Q: What does rev-vdW-DF2 give for the reaction Al(CH3)2Cl* → Al(CH3)2* + Cl* on Al-terminated θ-CuAl2(001) precovered with 6.8 CH3 per nm² (cell cross-section 1.46 nm^2) (remark: this method missed its lab check on clean surfaces' barriers; the surface itself rearranges; the layer rearranges into a higher form than its reference, and a lower one may exist; the saddle is mainly another motion than the bond's breaking)?
A: The forward activation barrier from the adsorbed reactant is 0.92 eV, the activation energy of the reverse reaction from the separately adsorbed products is 0.35 eV and the TS energy vs. gas-phase reactant is 0.37 eV.

Q: What does DFT-r2SCAN give for Y_{Hf} in hafnon (hafnium silicate) (lowest-energy structure taken separately for each charge) (remark: not checked against measurements)?
A: The lowest eigenvalue of the elastic dipole tensor in charge state -1, with the Fermi level at the VBM (positive for lattice expansion) is 13.4 eV, the second-largest principal value of the elastic dipole tensor Pij at q = -1 with the Fermi level at the valence band edge (positive sign for expansion) is 13.4 eV and the largest principal elastic dipole component, q = -1, Fermi level referenced to and set at the VBM (positive sign for lattice dilation) is 13.8 eV.

Q: What does ωB97M-V//ωB97X-D3(BJ) give for the gas-phase ion-pair formation e⁻ + Co(acac) → Co⁺ + acac⁻ + e⁻ (acac: acetylacetonato) (remark: not checked against measurements)?
A: The thermochemical onset at 0 K is 8.43 eV.

Task: estimate the DFT-HSE06 result for RbTe2O6 [Fd-3m] (r2SCAN structure) (remark: its Fermi surface is small, so slight doping could change this greatly).
Answer: vF (Fermi-surface average) 7.08 ×10⁵ m/s

Task: estimate the DFT-r2SCAN result for an O atom (bonded to 1 In, 1 Ga and 1 Zn; 3.19 Å from the defect) at an O vacancy holding one H (charge -1; as H on metal; the missing O was bonded to 3 In; nearest metals In at 1.9 Å, In at 1.9 Å, In at 2.0 Å, Zn at 2.9 Å and Ga at 3.5 Å) in a-InGaZnO4 cooled at a rate of 3 × 10¹² K/s (remark: not checked against measurements; a learned potential made the glass; metals trap two of the electrons, and in HSE06 such forms are almost never as stable as charge +1; includes a lasting rearrangement of the glass; without the cell's charged background, about 0.2 eV higher per unit of positive charge; with the core hole its sign may differ).
Answer: ΔEB(O 1s, initial state) with respect to the pristine-film O average -0.27 eV and initial-state O 1s core-level shift (CLS) from the same atom's binding energy in the pristine structure 0.09 eV

Task: estimate the r2SCAN with HSE06 band edges result for Br on Ge's site in GeSi3 [P-4m2] (an ordered alloy) (remark: this method missed its lab check).
Answer: most positive thermodynamically stable charge state 1 e and lowest charge state that is stable 0.00 e

Task: estimate the RPBE//rev-vdW-DF2 result for Ti(N(CH3)2)4 adsorbed on Al-terminated γ-TiAl(110) (remark: the same calculation in rev-vdW-DF2 missed its lab check).
Answer: adsorbate binding energy (negative = attractive) 0.43 eV and formation energy ΔEf with respect to solid titanium and gaseous CH4, NH3 and H2 8.16 eV

Task: estimate the PBEsol on HSE06 geometries result for Mg on Si's site next to N on O's site in alpha-quartz SiO2 [P3221] (charge +1, spin 1, about C1 symmetry, nucleus: O with 1 N at 1.25 Å and 1 Si at 1.83 Å, 1.25 Å from the atom with the most spin).
Answer: isotropic ¹⁷O hyperfine constant A_iso -13.7 MHz, A_dip(¹⁷O) (A∥ = A_iso + 2A_dip) 21.3 MHz, ¹⁷O nuclear quadrupole coupling e²Qq/h -10.2 MHz and spin density integrated over the atom's Voronoi cell 0.490 electrons

Q: What does rev-vdW-DF2 give for the band of the umbrella of SiH3 bonded to Ge (mixed with the umbrella of SiH3 bonded to Si; one mode per cell) at the reacting site after the step Si2H6(g) → SiH3* + SiH3* (at the two atoms of one dimer (bare Si and bare Ge)) on otherwise hydrogen-saturated 2×1 silicon (001) surface (supercell cross-section 2.4 nm²) (remark: not checked against measurements; the product may have lower forms)?
A: The absolute IR intensity A per cell (E-field perpendicular to the surface) is 31 km/mol.

Task: estimate the optB88-vdW//rev-vdW-DF2 result for CH3C(CH2)(CH3)NH2(a) → CH3C(CH2)CH3(a) + NH2(a), TiN(100), N/Ti termination (remark: the same calculation in rev-vdW-DF2 missed its lab check).
Answer: forward activation barrier from the adsorbed reactant 0.81 eV

Q: What does HSE06-D3(BJ)//r2SCAN+rVV10 give for the reaction Mg(C5H5)2(g) + NH2* → NH(MgC5H5)* + C5H6(g) (exchange with a surface group; the two bonds swap partners) at a surface Ga atom on otherwise hydrogen-covered Al0.25Ga0.75N(0001) surface (three out of four top-layer atoms carry H, as does an Ga next to the site, 1.04 nm² simulation cell) (remark: not checked against measurements; a higher saddle may lie on the way; one random arrangement of the alloy; the saddle covers only a later part of the step; the surface rearranged as it relaxed)?
A: The barrier height with respect to the start of the path is 2.12 eV, the ΔETS with reactants at infinite separation as reference is 0.04 eV and the reverse reaction barrier relative to the adsorbed product state is 0.62 eV.

Task: estimate the rev-vdW-DF2 result for the reaction Rh(acac)3* → Rh(acac)2* + acac* on Si-terminated MnP-type RhSi(011) (axes b < a < c) precovered with 2.5 N(CH3)2 per nm² (1.58 nm² cell, acac: acetylacetonate) (remark: this method missed its lab check on clean surfaces' barriers; a lower path may have been missed).
Answer: forward activation barrier from the adsorbed reactant 1.23 eV

Task: estimate the DFT-r2SCAN result for hafnium-doped In2O3 (Ia-3) with [Hf_In] = 1.9×10²¹ cm⁻³ (6.25% of that sublattice) (r2SCAN cell dimensions of the dopant-free crystal, periodic neutral dopants on 6-coordinate sites with O ligands, local point group 2, spin-orbit effects excluded) (remark: not checked against measurements; another form is close in energy, and other methods may prefer it).
Answer: n/ND 1

Task: estimate the PBE0-D3(BJ)//ωB97X-D3(BJ) result for the gas-phase dissociative electron attachment e⁻ + RhMe(CO)4 → Rh(CO)4⁻ + CH3 (remark: not checked against measurements).
Answer: thermochemical onset at 0 K -0.79 eV

Task: estimate the LC-ωPBE-D3(BJ)/SMD//B3LYP-D4 result for the aqueous cleavage of the Si-N bond of Si(OH)2-NH in the ring Si(OH)2NH(SiH2NH)2 (a cluster model of silicon nitride) by HF with H3O⁺ (with 3 extra water molecules treated explicitly, 1 mol L⁻¹ preassembled etchant, via an associative pathway) (remark: this method missed its lab check; no saddle was found, so a constrained structure stands in for it).
Answer: relative Gibbs energy of TS3 (Si-N scission, 25 °C, separated reactants = 0) -15.0 kJ mol⁻¹

Task: estimate the TASK on r2SCAN geometries result for B-doped 3C-SiC (F-43m) with 6.25% of the C sites substituted (3.0×10²¹ cm⁻³) (neutral dopants arranged periodically, fixed undoped r2SCAN cell, without spin-orbit interaction) (remark: not checked against measurements).
Answer: shift of the valence band maximum on doping, referenced to the host atomic cores 0.494 eV, valence-band-edge spectral weight after doping 74 %, fraction of the valence band edge state on boron 17 %, ΔE_CBM (doped minus undoped, host cores aligned) 0.138 eV, CBM spectral weight 99 % and CBM weight on B 2.0 %

Task: estimate the ωB97X-D3(BJ) result for the transition state of the gas-phase protolysis RuCp2 + CH3OH → Ru(CH3O)Cp + CpH (singlet path).
Answer: breaking ruthenium–carbon bond distance 2.15 Å, Mayer bond order for the Ru-C bond being cleaved 1.39, breaking hydrogen–oxygen bond distance 1.34 Å, Mayer bond order for the H-O bond being cleaved 0.29, length of the developing ruthenium–oxygen bond 2.07 Å and Mayer bond order of the forming Ru-O bond 0.46

Q: What does RPBE//rev-vdW-DF2 give for SiF2 on Si-terminated Mo5Si3(110) (remark: the same calculation in rev-vdW-DF2 missed its lab check on binding energies)?
A: The ΔG of adsorption at 200 °C and a pressure of 10 Pa, harmonic adsorbate model is -0.47 eV, the ΔG of adsorption at 300 °C and a pressure of 10 Pa, harmonic adsorbate model is -0.21 eV and the ΔG of adsorption at 400 °C and a pressure of 10 Pa, harmonic adsorbate model is 0.03 eV.

Task: estimate the DFT-r2SCAN result for Sn_{Si} in pentatitanium trisilicide [#193].
Answer: Sn site moment, m(Sn) 0.0 μB, relaxation volume 9.8 Å^3, minimum Sn-Ti distance 2.66 Å and minimum Sn-Si distance 3.02 Å

Q: What does HSE06 on r2SCAN geometries give for an O atom (bonded to 1 In and 2 Ga; 3.21 Å from the defect) at an O vacancy holding one H (charge +1; as H on metal; the missing O was bonded to 3 In; nearest metals In at 2.0 Å, In at 2.1 Å, In at 2.5 Å, Ga at 3.2 Å and In at 3.5 Å) in amorphous In-Ga oxide (In:Ga = 1:1) (remark: such values missed their lab check; a learned potential made the glass)?
A: The nuclear quadrupole coupling constant C_Q of ¹⁷O is 6.76 MHz.

Task: estimate the r2SCAN on r2SCAN+rVV10 geometries result for an N atom (in C8H24N4Ta; bonded to 2 C and Ta) of the adsorbed product of the step Ta(NMe2)5 → Ta(NMe2)4* + NMe2* on pristine Ru(0001) (θ = 0.99 nm⁻²) (remark: the product may have lower forms; the hole is probably overscreened in this small cell; a charge-transfer final state, so the main line may lie higher).
Answer: N Bader charge (core-hole state, incl. hole charge) -1.18 e and increase in the adsorbate's Bader electron population with the core hole (an overestimate of the charge transfer) 0.85

Task: estimate the r2SCAN+rVV10 result for a free-standing (011) slab of monoclinic (P21/c) HfO2 with 8 cation layers (4 H2O(ads) per side per cell, cell area 37 Å²) (remark: not checked against measurements; the lowest empty level may be a vacuum state; some molecules are loosely bound and turn easily; sensitive to the arrangement of H; the k-mesh can miss a band edge).
Answer: electron affinity E_vac − EC (avg. of both sides) 0.60 eV and computed energy band gap (counting any surface states) 4.7 eV

Task: estimate the HSE06 (relaxed in HSE06) + transition-state theory with r2SCAN prefactors result for H_i defect in amorphous Ga-Zn oxide, cation ratio Ga:Zn = 1:5 (number of atoms: 150, sample index: 4) (remark: a learned potential made the glass; the activation energy is too high, to judge by measurements).
Answer: log10 defect diffusivity (cm²/s), 100 °C, EF at conduction band minimum, trapping at q = -1 -15.5, log10 defect diffusivity (cm²/s), 200 °C, EF at conduction band minimum, trapping at q = -1 -12.6, log10 defect diffusivity (cm²/s), 300 °C, EF at conduction band minimum, trapping at q = -1 -10.7 and log10 defect diffusivity (cm²/s), 400 °C, EF at conduction band minimum, trapping at q = -1 -9.3

Task: estimate the DFT-r2SCAN result for an In atom (bonded to 6 O; 2.96 Å from the defect) at interstitial H (charge -1; as H on metal; nearest metals In at 2.0 Å, In at 2.0 Å, In at 2.5 Å, In at 3.0 Å and Zn at 3.1 Å) in amorphous mixed oxide of indium, gallium and zinc in the atomic proportions 10:1:1 (remark: such values missed their lab check, which had only other elements; a learned potential made the glass; usually not the lowest form at this charge).
Answer: ¹¹⁵In NQCC (C_Q) -135 MHz and asymmetry parameter η of the electric field gradient tensor 0.86